When cyclo[CH₂CH₂CH₂CH₂CH](ads) on Ir(100) is calculated with rev-vdW-DF2, the net Bader charge of the adsorbate is 0.04 e, the ΔΦ upon adsorption (1 adsorbate per 1.19 nm²) is -0.89 eV and the highest unscaled harmonic adsorbate frequency ω_max is 3005 1/cm.

When NH2NH adsorbed on Ru(0001) precovered with 9.8 CO per nm² (1.02 nm² cell) is calculated with rev-vdW-DF2, the net Bader charge of the adsorbate is -0.09 e, the adsorption-induced work function change is -0.51 eV and the highest unscaled harmonic adsorbate frequency ω_max is 3304 1/cm.

We ran rev-vdW-DF2 on SiCl₄ adsorbed on Si-terminated NbSi₂(101̄2) precovered with 5.2 I per nm² (surface cell area 1.53 nm²) and found that its net Bader charge of the adsorbate is -0.04 e, its adsorption-induced work function change is -0.07 eV and its highest unscaled harmonic adsorbate frequency ω_max is 592 1/cm.